When the polar Pca2₁ phase of ZrO<sub>2</sub> with 12.5 cat.% Sc and compensating vacancies on 3.12% of O sites (epitaxial constraint: polar phase (111), biaxial strain 0%, orientation of lowest energy for this phase, 1 SQS, Zr<sub>28</sub>Sc<sub>4</sub>O<sub>62</sub>) is calculated with GGA-PBEsol (remark: not checked against measurements; the polar phase is strongly distorted; the best-oriented polar phase is strongly distorted), the ΔE relative to the polar Pca2_1 film is 0.0 meV per formula unit.

When the polar Pca2₁ phase of HfO<sub>2</sub> with 6.25 cat.% La and compensating vacancies on 1.56% of O sites ((111) thin film, -3% epitaxial strain, one Hf<sub>30</sub>La<sub>2</sub>O<sub>63</sub> SQS supercell, lowest unconstrained path found for ferroelectric switching of 32 f.u.) is calculated with r²SCAN (remark: not checked against measurements), the polarisation switching barrier is 26.1 meV per formula unit.

We ran DD-PBE0 on HSE06 geometries on the N–S complex (N<sub>i</sub>–S<sub>Si</sub>) in diamond cubic Si [Fd-3m] (charge 0, spin 1/2, about Cs symmetry, nucleus: Si with 1 N at 1.77 Å and 3 Si at 2.24 to 2.34 Å, 4.38 Å from the atom with the most spin) (remark: the cell is far too small for this state) and found that its Voronoi spin population of the atom is 0.013 electrons.

When the N–Li complex (N<sub>O</sub>–Li<sub>Zn</sub>) in ZnGaInO<sub>4</sub> [P2/m] (ordered-cation cell, O site, neighbours 2 Ga + 2 Zn, d<sub>avg</sub> = 2.03 Å, M = 0 μB (q = 0), M = 1 μB (q = -1), metastable at q = 0) is calculated with DD-r2SCAN (remark: one charge is never the lowest (negative U); a lower electronic state was found), the offset ΔQ of the potential energy curve minima for charge states 0 and -1 is 1.99 amu^½ Å and the maximum atomic displacement between charge states 0 and -1 is 0.10 Å.

We ran ωB97M-V/C-PCM//B3LYP-D4 on Si–N bond scission by NH<sub>4</sub>⁺/HF<sub>2</sub>⁻ in water for the Si(NHSiH<sub>3</sub>)F<sub>2</sub>-NHSiH<sub>3</sub> cluster model of silicon nitride (3 additional explicit water molecules, 1 M preassociated etchant, associative pathway) (remark: this method missed its lab check) and found that its G(INT3, adduct) − G(separated reactants) at 25 °C is -28.9 kJ mol⁻¹, its ΔG of adduct intermediate IM4 with respect to the separate reactants at 25 °C is -24.8 kJ mol⁻¹, its G(TS4) − G(separated reactants) for Si-N cleavage at 25 °C is -10.9 kJ mol⁻¹ and its ΔG of the product complex vs. separated reactants (25 °C) is -43.3 kJ mol⁻¹.

When the N–Hf complex (N<sub>O</sub>–Hf<sub>Al</sub>) in theta-Al<sub>2</sub>O<sub>3</sub> (charge -1, spin 1/2, on the Al site with 6 O at a mean 1.93 Å and the O site with 4 Al at a mean 1.93 Å, about Cs symmetry, nucleus: O with 2 Al at 1.75 to 1.80 Å and 1 Hf at 2.04 Å, 2.04 Å from the atom with the most spin, mean of 2 alike) is calculated with HSE, the ¹⁷O isotropic hyperfine coupling constant is -35.3 MHz, the ¹⁷O anisotropic hfi parameter (A∥ − a)/2 is -8.14 MHz, the ¹⁷O C<sub>Q</sub> is -1.60 MHz, the asymmetry of the EFG tensor is 0.64, the Voronoi spin population of the atom is 0.077 electrons and the s contribution to the site's PAW-sphere spin magnetisation is 0.004 electrons.

We ran PBE0-D3(BJ)/SMD//B3LYP-D4 on H<sub>3</sub>O⁺-mediated hydrolytic rupture of the Ge–N bond of the oxidized germanium nitride surface model GeF<sub>3</sub>-NHGe(OH)<sub>3</sub> in aqueous acid (associative attack at 1 molar etchant, with 3 more water molecules included explicitly) (remark: this method missed its lab check; probably too high, as the hydronium must stay beside the bond) and found that its G(reactant complex) − G(separated reactants) at 25 °C is 25.5 kJ mol⁻¹, its Gibbs energy change from the separated reactants to the first intermediate (adduct) at 25 °C is 21.8 kJ mol⁻¹, its relative Gibbs energy of TS2 (hydrogen transfer, 25 °C, separated reactants as zero) is 18.6 kJ mol⁻¹, its ΔG(separated reactants → adduct Int2) at 25 °C is -3.4 kJ mol⁻¹, its G(INT3, adduct) − G(separated reactants) at 25 °C is -10.4 kJ mol⁻¹ and its relative Gibbs energy of TS4 (Ge-O bond forming, 25 °C, separated reactants = 0) is 2.1 kJ mol⁻¹.

When the Y–Ta complex (Y<sub>Hf</sub>–Ta<sub>Hf</sub>) in monoclinic HfO<sub>2</sub> [P2<sub>1</sub>/c] (charge -1, spin 1/2, about C1 symmetry, nucleus: Ta with 7 O at 2.00 to 2.24 Å, part of the defect and with the most spin) is calculated with HSE (remark: transition-metal guests' couplings missed their lab check; the orbital term is left out, and may be large; the isotropic part lacks core polarization; in a test radical the isotropic part was over 25% off the all-electron value), the dipolar hyperfine coupling constant of ¹⁸¹Ta (T in A∥ = a<sub>iso</sub> + 2T) is -70.8 MHz.

We ran r2SCAN+rVV10 on Ga adatom on a free-standing 1H-WSe<sub>2</sub> monolayer with two neighbouring V_Se2 column vacancies, top and bottom Se missing in each (adsorption geometry, 77-atom sheet under periodic boundary conditions) and found that its E<sub>HOMO</sub> vs. vacuum level on the side with the atom is -5.13 eV and its bottom empty electronic level, measured from the vacuum level on the side where the atom sits is -4.63 eV.

We ran r2SCAN ΔSCF on r2SCAN+rVV10 geometries on a C atom (in C5H4; bonded to H and 2 C, and to Ru of the surface; C-C 1.41 to 1.47 Å, C-surface Ru 2.46 Å; one of 2 alike) of the adsorbed product of the step C5H5* → C5H4* + H* (earlier: Cp is adsorbed alone) on bare Ru(0001) slab (0.99 nm⁻² coverage) (remark: not checked against measurements; the product may have lower forms) and found that its core-level C 1s binding-energy shift (relative to C bonded to H and 2 C in gaseous CpH, C-C 1.35 to 1.46 Å, after adding the adsorbate-free surface's work function) is -1.21 eV, its initial-state part of the C 1s shift (relative to C bonded to H and 2 C in gaseous CpH, C-C 1.35 to 1.46 Å, after adding the adsorbate-free surface's work function) is 1.97 eV and its final-state (screening) part of the C 1s shift (relative to C bonded to H and 2 C in gaseous CpH, C-C 1.35 to 1.46 Å, after adding the adsorbate-free surface's work function) is -3.18 eV.

We ran PBEsol on HSE06 geometries on the Ga–Cl complex (Ga<sub>Zr</sub>–Cl<sub>O</sub>) in monoclinic ZrO<sub>2</sub> [P2<sub>1</sub>/c] (charge -1, spin 1/2, on the O site with 3 Zr at a mean 2.09 Å, about C1 symmetry, nucleus: O with 4 Zr at 2.12 to 2.30 Å, 2.12 Å from the atom with the most spin) (remark: this charge is never the stable one) and found that its ¹⁷O isotropic hyperfine coupling constant is 2.05 MHz, its ¹⁷O anisotropic hfi parameter (A∥ − a)/2 is -5.54 MHz and its Voronoi spin population of the atom is 0.065 electrons.

When initially bare rutile GeO2(110), after replacing 8.4 O per nm² by S (simulation cell with a 1.07 nm² cross-section parallel to the surface) is calculated with HSE06//r2SCAN+rVV10 (remark: a rebuilt layer, which a real surface needn't reach; sensitive to the slab's thickness), the vacuum-referenced VBM of the slab's upper half is -7.26 eV and the LUMO level of the upper half of the slab relative to vacuum is -4.84 eV.

We ran PBEsol on r2SCAN geometries on Si incorporated on the Hf sublattice in HfC [Fm-3m] (remark: not checked against measurements) and found that its heat of solution of silicon (references: bulk Si and bulk Hf) is 5.40 eV.

When the product complex of the gas-phase ligand exchange Ni(acac)2 + SiCl<sub>4</sub> → Ni(acac)Cl + SiCl<sub>3</sub>OC(CH<sub>3</sub>)(CHC(CH<sub>3</sub>)(O)) (triplet; acac: acetylacetonate) is calculated with PBE0-D3(BJ)//ωB97X-D3(BJ) (remark: not checked against measurements; a ground state's spin is unsure), the enthalpy at 298 K with respect to the infinitely separated reactants is -32.5 kJ mol⁻¹.

We ran r2SCAN+rVV10 on one zirconium atom on an unsupported, defect-free monolayer of InSe (remark: this method missed its lab check; may not be converged; the highest hop lies on one face, not in the crossing) and found that its penetration transition-state energy vs. free atom is -1.90 eV and its energy of the penetration transition state referenced to bulk Zr is 4.06 eV.

We ran G0W0@ωB97X-D3(BJ)//ωB97X-D3(BJ) on gaseous AlF3(thf) (name: trifluoro(tetrahydrofuran)aluminium) (remark: not checked against measurements) and found that its binding energy of occupied level 14 counted down from the HOMO, degenerate levels counted once is 18.6 eV, its binding energy of occupied level 15 counted down from the HOMO, degenerate levels counted once is 19.0 eV, its binding energy of occupied level 16 counted down from the HOMO, degenerate levels counted once is 21.2 eV, its binding energy of occupied level 17 counted down from the HOMO, degenerate levels counted once is 21.4 eV, its binding energy of occupied level 18 counted down from the HOMO, degenerate levels counted once is 25.4 eV and its binding energy of occupied level 19 counted down from the HOMO, degenerate levels counted once is 26.5 eV.

When a Zn atom (bonded to 5 O; 3.96 Å from the defect) at an O vacancy (charge 0; the missing O was bonded to 1 Ga and 3 Zn; nearest metals Zn at 1.5 Å, Zn at 1.6 Å, Zn at 1.9 Å, Ga at 1.9 Å and Zn at 3.7 Å) in amorphous Ga-Zn oxide (Ga:Zn = 1:1) is calculated with r²SCAN (remark: such values missed their lab check; a learned potential made the glass), the ⁶⁷Zn NQCC (C_Q) is -22.7 MHz and the asymmetry η<sub>Q</sub> of the quadrupole coupling tensor is 0.88.

When B at an interstitial site in quartz (SiO<sub>2</sub>) [P3<sub>2</sub>21] (overall spin moment 1 μB when the defect charge is 0, 0 μB when it is -1, metastable arrangement when it is 0) is calculated with r2SCAN + one-dimensional multiphonon theory with HSE06 coupling (remark: one charge is never the lowest (negative U); one vibration describes it poorly; other routes probably dominate; such values missed their lab check badly, and real capture can be far faster), the σ<sub>p</sub>(T = 300 K) for direct multiphonon capture of a hole at a defect of charge -1 is 1.1e-20 cm².

We ran transition-state theory on rev-vdW-DF2//r2SCAN+rVV10 on the ligand transfer F* + Ti(NMe2)4 → NMe2* + TiF(NMe2)3, which hands NMe2 to a top Hf atom (originally bonded to 6 F) on HfF<sub>4</sub>(100) slab (simulation cell with a 1.52 nm² cross-section parallel to the surface) (remark: r2SCAN+rVV10 missed its lab check on barriers; a higher saddle may lie on the way; a lower path may exist; the products lie above the transition state) and found that its log10 of the kinetic constant in s⁻¹ for the adsorbed molecule passing over the barrier at 150 °C is 11.1, its log10 of the kinetic constant in s⁻¹ for the adsorbed molecule passing over the barrier at 250 °C is 11.5 and its log10 of the kinetic constant in s⁻¹ for the adsorbed molecule passing over the barrier at 350 °C is 11.7.

When anatase TiO2 with 1 Be for Ti and 2 Sb for Ti in 16 formula units (lowest arrangement found, stress-free) is calculated with LDA (remark: the same calculation in r2SCAN+rVV10 missed its lab check; the rutile cell is partly reconstructed; the rutile cell can't hold a distortion that may lower it; these methods wrongly put other TiO2 phases below rutile), the E<sub>rel</sub> (rutile reference) is 36.9 meV per formula unit.

When the proton dissociation step [Cr(C<sub>2</sub>H<sub>8</sub>N<sub>2</sub>)(H<sub>2</sub>O)<sub>4</sub>]^3+ <=> [Cr(C<sub>2</sub>H<sub>8</sub>N<sub>2</sub>)(OH)(H<sub>2</sub>O)<sub>3</sub>]^2+ + H^+ in water (ligand, in any protonation state: ethylenediamine) is calculated with ωB97M-V/SMD//B3LYP-D4 with 12 explicit outer waters (remark: this method missed its lab check; the method's mean absolute error on like measurements is 1.6 log units), the acidity constant pK_a at 25 °C is 1.4 and the standard Gibbs free energy change for the reaction at 25 °C is 8.3 kJ mol⁻¹.

We ran r2SCAN+rVV10//rev-vdW-DF2 on the reaction HfCpNCl* → HfNCl* + (Cp)* on Hf/N-terminated HfN(100) (remark: the same calculation in rev-vdW-DF2 missed its lab check; the saddle has no imaginary mode on a rigid slab; close to its periodic image, so may depend on the cell's size; the barrier may be too low, as DFT didn't follow the whole path; DFT didn't follow the whole path) and found that its E<sub>a</sub> from the adsorbed reactant is 1.47 eV.

We ran r²SCAN on helium trapped by the gold vacancy in Al<sub>2</sub>Au [Fm-3m] (helium with 8 Al and 5 Au in its coordination shell) (remark: rough, from a coarse k-mesh) and found that its V<sub>rel</sub> is -5.3 Å^3.

We ran LAK on r2SCAN geometries on a Zn atom (neighbours O at 1.94, 1.97 and 2.02 Å; H at 1.68 Å; nearest metal Zn at 2.94 Å; 1.68 Å from the defect) at an O vacancy holding one H (charge +1; as H on metal; the missing O was bonded to 2 In and 2 Zn; nearest metals Zn at 1.9 Å, In at 2.3 Å, Zn at 2.6 Å, In at 2.7 Å and Zn at 3.1 Å) in indium zinc oxide (amorphous, 1 In per 2 Zn) (remark: such values missed their lab check; a learned potential made the glass) and found that its ⁶⁷Zn NQCC (C_Q) is -15.4 MHz and its asymmetry η<sub>Q</sub> of the quadrupole coupling tensor is 0.81.

When gaseous BH2(CO) (name: carbonyldihydridoboron) is calculated with binary-encounter-Bethe (BEB) theory on G0W0 levels//ωB97X-D3(BJ) (remark: not checked against measurements), the Maxwellian electron-impact ionization rate coefficient at T<sub>e</sub> = 2 eV is 1.3e-16 m³/s, the Maxwellian electron-impact ionization rate coefficient at T<sub>e</sub> = 3 eV is 9.7e-16 m³/s, the Maxwellian electron-impact ionization rate coefficient at T<sub>e</sub> = 5 eV is 6.4e-15 m³/s and the Maxwellian electron-impact ionization rate coefficient at T<sub>e</sub> = 10 eV is 3.5e-14 m³/s.

When H substituting for one Ti atom at a depth of 5.1 Å in Si/Ti-terminated TiSi(210) (axes b < c < a, H sits at the side of the vacancy, whose formation is included) is calculated with rev-vdW-DF2 (remark: this method missed its lab check on pure metals), the energy to substitute H for Ti, with H from ½ H<sub>2</sub>(g) and Ti returned to Ti(s) is 3.19 eV.

We ran HSE06 + transition-state theory with r2SCAN prefactors on F on O's site in amorphous In-Ga-Zn oxide (In:Ga:Zn = 2:2:1) (mean over sites) (remark: a learned potential made the glass; not checked against measurements; a lower hop is often missed; one hop doesn't show how mobile it is) and found that its log10 of the lowest-barrier F jump rate, s⁻¹, charge state +1, T = 100 °C is -9.2, its log10 of the lowest-barrier F jump rate, s⁻¹, charge state +1, T = 250 °C is -2.8 and its log10 of the lowest-barrier F jump rate, s⁻¹, charge state +1, T = 400 °C is 0.7.

When the reaction Si-O + HCl → Si-Cl + H-O of one molecule with one Si-O bond in amorphous phase of Hf<sub>2</sub>Si<sub>2</sub>O<sub>5</sub>N<sub>2</sub> (single typical bond, r = 1.67 Å, empty glass: target Si bonded to 2 O and 2 N, leaving O to 2 Si, inclined 129° to the bond) is calculated with r2SCAN+rVV10 (remark: a learned potential made the glass), the net Bader charge of the silicon atom under attack is 3.15 e and the Bader charge of the leaving oxygen is -1.65 e.

When a substrate-free layer, 0.73 nm thick, parallel to the (100) plane of AlPt [P2<sub>1</sub>3] (6 atomic planes, top and bottom Al/Pt-terminated and truncated 0.92 Å above the next Al/Pt plane, ordered F adatoms on the top face at a coverage of 4.2 nm⁻², 300 K, in-plane transport along the less conducting <100> axis) is calculated with PBEsol + non-self-consistent spin-orbit coupling on rescaled r2SCAN geometries (remark: not checked against measurements), the ballistic conductance per unit width at E − E<sub>F</sub> = -0.2 eV is 3.36 G₀/nm, the ballistic conductance per unit width at E − E<sub>F</sub> = -0.1 eV is 3.16 G₀/nm, the ballistic conductance per unit width at E − E<sub>F</sub> = +0.1 eV is 3.45 G₀/nm and the ballistic conductance per unit width at E − E<sub>F</sub> = +0.2 eV is 3.74 G₀/nm.

When thermal ALD of IrAl on Al/Ir-terminated IrAl(110) from Ir(Me-amd)(CO)2, then Al(C2H5)3 (doses: 10 Pa for 2 s then 100 Pa for 10 s, with 5 s purges, Me-amd: N,N'-dimethylacetamidinate) is calculated with a mean-field microkinetic model on rev-vdW-DF2 (worse than guessing on published processes) (remark: this model missed its lab check; growth from the precursor alone may be false; the precursor already loosens a ligand as it lands; the model has no sink for the precursor's carbon, so any that stays limits growth; no growth of IrAl, with solid C favoured; that may be false, as this functional puts deposition too far uphill), the net areal density of Al atoms added per cycle at 400 °C is 0.046 atoms/nm² and the net areal density of Ir atoms added per cycle at 400 °C is 0.00 atoms/nm².

We ran r²SCAN on Mo-doped In<sub>2</sub>O<sub>3</sub> (Ia-3, 9.5×10²⁰ cm⁻³, 3.12% of In sites substituted) (neutral dopant in a periodic supercell, site coordinated by 6 O, undoped r2SCAN lattice parameters, site symmetry -3, without SOC) (remark: not checked against measurements; another form is close in energy, and other methods may prefer it; dopant states pin the Fermi level, so the carrier count is an estimate) and found that its ε<sub>F</sub> − ε<sub>c</sub> for rigid undoped-host bands at matched electron concentration is 0.537 eV and its Fermi-level DOS of the undoped crystal in the rigid-band approximation (RBA) at the same electron density n is 6.9e+20 per eV per cm³.

When an O atom (neighbours Ga at 1.82 Å (which has 4 O), Zn at 1.95 Å (4 O), Ga at 2.01 Å (4 O); 2.88 Å from the defect) at an O vacancy (charge 0; the missing O was bonded to 3 Ga; nearest metals Ga at 1.5 Å, Ga at 1.5 Å, Ga at 2.0 Å, Ga at 3.2 Å and Zn at 3.3 Å) in gallium zinc oxide (amorphous, 5 Ga per 1 Zn) is calculated with r²SCAN (remark: not checked against measurements; a learned potential made the glass; with the core hole its sign may differ), the initial-state O 1s core-level binding energy shift relative to the O average in the defect-free film is -0.52 eV and the initial-state O 1s core-level binding energy shift relative to the same atom in the defect-free structure is -0.96 eV.